| formula | case | functional | remark | formation energy (against H2O(g), CH4(g) and H2(g)) [eV] |
|---|---|---|---|---|
| HCOO on Ir(211) in the presence of preadsorbed EtCp (1.6 ligands/nm²) | lateral cell area: 1.82 nm² | r²SCAN+rVV10//rev-vdW-DF2 | the same calculation in rev-vdW-DF2 missed its lab check on clean surfaces | 0.48 |